DFT results

| formula | symmetry | theory | computed band gap [eV] | experiment |
|---|---|---|---|---|
| SnWO4 | P213 | DFT-HSE06 | 4.72 | optical gap = 2.91 eV (β, powder, microcubes) |